| Compound | Space group | Method | Result |
|---|---|---|---|
| As₂Ga₃InSb₂ | Pmm2 | SevenNet-0 (machine-learned potential) | Hill shear modulus 17.89 GPa; aggregate Young's modulus Y (VRH) 47.37 GPa; highest Γ-point phonon frequency of the simulation cell 199.5 cm^-1; ΔE_mix vs. Pmm2 InGa₃As₄ and Pmm2 InGa₃Sb₄ 12.58 meV atom⁻¹; polycrystalline Poisson's ratio ν (Hill average) 0.324; empirically predicted hardness HV 2.702 GPa |
| La2YLuO6 | P-6m2 | SevenNet-l3i5+D3(BJ) (machine-learned potential) | Hill shear modulus 34.57 GPa; aggregate Young's modulus Y (VRH) 92.93 GPa; elastic modulus C11 128.2 GPa; elastic modulus C12 87.95 GPa; elastic modulus C13 43.70 GPa; elastic modulus C33 318.2 GPa |
| CoRuSc₂ | P4/mmm | PET-OMAD-S (machine-learned potential) | Hill shear modulus 56.67 GPa; aggregate Young's modulus Y (VRH) 148.6 GPa; elastic modulus C11 230.4 GPa; elastic modulus C12 85.57 GPa; elastic modulus C13 78.77 GPa; elastic modulus C33 233.0 GPa |
| CdPSbSr₂ | Cmc2₁ | PET-OMat-S (machine-learned potential) | Hill shear modulus 11.30 GPa; aggregate Young's modulus Y (VRH) 30.40 GPa; polycrystalline Poisson's ratio ν (Hill average) 0.345; isotropic aggregate VP 3.179 km/s; transverse elastic wave velocity in the polycrystal 1.545 km/s; Debye temperature derived from elastic moduli 164.7 K |
| B₂NP | R3m | LDA | Hill shear modulus 192.9 GPa; aggregate Young's modulus Y (VRH) 453.7 GPa; elastic modulus C11 461.7 GPa; elastic modulus C12 102.4 GPa; elastic modulus C13 87.57 GPa; elastic modulus C33 637.9 GPa |
| AgAl₂Ti | Fm3̄m | PET-OMat-S (machine-learned potential) | Hill shear modulus 29.83 GPa; aggregate Young's modulus Y (VRH) 81.25 GPa; elastic modulus C11 119.5 GPa; elastic modulus C12 87.30 GPa; elastic modulus C44 45.00 GPa; polycrystalline Poisson's ratio ν (Hill average) 0.362 |
| CoCuSn₄ | P4/mmm | MACE-MPA-0 (machine-learned potential) | Hill shear modulus 21.38 GPa; aggregate Young's modulus Y (VRH) 58.06 GPa; elastic modulus C11 102.3 GPa; elastic modulus C12 66.21 GPa; elastic modulus C13 42.43 GPa; elastic modulus C33 108.6 GPa |
| Al₂SSe₃Tl₂ | P3m1 | GGA-PBEsol | Hill shear modulus 30.57 GPa; aggregate Young's modulus Y (VRH) 77.42 GPa; elastic modulus C11 99.83 GPa; elastic modulus C12 36.78 GPa; elastic modulus C13 31.83 GPa; elastic modulus C33 96.26 GPa |
| MoSeTe | R3m | vdW-DF-cx | Hill shear modulus 35.59 GPa; aggregate Young's modulus Y (VRH) 85.77 GPa; elastic modulus C11 158.4 GPa; elastic modulus C12 37.30 GPa; elastic modulus C13 17.43 GPa |
| Al2Ga4PAs5 | Pmm2 | GFN1-xTB (tight binding) | Hill shear modulus 29.50 GPa; aggregate Young's modulus Y (VRH) 75.65 GPa; highest Γ-point phonon frequency of the simulation cell 375.3 cm^-1; polycrystalline Poisson's ratio ν (Hill average) 0.282; empirically predicted hardness HV 4.454 GPa; isotropic aggregate VP 4.673 km/s |
| AgCuGa2Se4 | I-42m | GGA-PBEsol | Hill shear modulus 23.15 GPa; aggregate Young's modulus Y (VRH) 62.12 GPa; elastic modulus C11 83.48 GPa; elastic modulus C12 54.88 GPa; elastic modulus C13 56.25 GPa; elastic modulus C33 87.01 GPa |
| CN₅Nb₆ | R32 | PET-OMat-S (machine-learned potential) | Hill shear modulus 201.1 GPa; aggregate Young's modulus Y (VRH) 493.7 GPa; elastic modulus C11 548.4 GPa; elastic modulus C12 173.3 GPa; elastic modulus C13 138.7 GPa; elastic modulus C33 732.9 GPa |